Simulation summary

Within DFT-PBEsol, a neutral Fe vacancy in Fe3GaGe2 in P6/mmm (36-atom cell, from the pure elements) is found to have an energy of formation of 1.42 eV.

HgTl2SiTe4 in I-42m, No. 121 was studied in DFT-PBEsol, where its bulk modulus equals 27 GPa.

Cu2Co3Ru3 in Pmm2, No. 25 was studied in DFT-HSE06, where its average DOS within approximately ±0.4 eV of the Fermi level equals 0.430 states/eV per atom, its spin polarization near the Fermi level equals -5.69 % and its maximum local spin moment equals 2.238 μ_B.

A neutral helium interstitial defect (He(i)) in HgLiKF6 in P312, No. 149 (27-atom host supercell, chemical potentials taken from the elemental phases) was studied in PET-OMAD-S (machine-learned potential), where its energy of formation equals 0.13 eV.

AgYOSe in R-3m, No. 166 was studied in SevenNet-l3i5 (machine-learned potential) (remark: without LO-TO splitting), where its highest-frequency Γ mode without LO–TO splitting equals 465 cm-1.

The (0001) surface of Fe3As in P63/mmc (6.3 Å film) was studied in DFT-HSE06, where its calculated VBM–CBM gap equals 0.00 eV.

Within PBEsol+SOC, a neutral missing hydrogen atom (VH) (site 1 of 2) in alpha-CaB2H8 in Fddd, No. 70 (cell size N_atoms = 44) is found to have a total spin magnetic moment of the cell of 1 μ_B, a maximum local spin moment of 0.308 μ_B and a largest absolute orbital contribution to an atom's magnetic moment of 0.000 μ_B.

BaAs3 in P21/c, No. 14 was studied in MACE-MPA-0 (machine-learned potential), where its volume equals 29.5 Å3/atom.